Q: What does r²SCAN give for the (100) surface of TiMoN2 (P4/mmm) (ending in half a plane of MoN over TiN)?
A: The outer atoms move out from slab middle (Mo) is -0.42 Å and the outer atoms move out from slab middle (N) is -0.19 Å.

Task: estimate the r2SCAN+U result for a neutral O vacancy in Ba2MnO3 (C2/c) (site 4e at 0 0.39 0.25, O-rich).
Answer: formation energy 5.2 eV

Task: estimate the r²SCAN result for LiB13C2(110) surface (Imma) (outermost layer B, subsurface C, from the bulk band edges).
Answer: electron affinity 3.0 eV

Task: estimate the r2SCAN+rVV10 with HSE06 band edges result for F on Te's site in CdAlSbTe (R3m).
Answer: zero phonon line (hole capture at charge 0) 1.02 eV, relaxation energy (hole capture at charge 0) 0.75 eV, mean phonon energy (hole capture at charge 0) 10 meV, lower bound on the Huang Rhys factor (hole capture at charge 0) 71.4 and classical barrier to nonradiative capture (hole capture at charge 0) 0.02 eV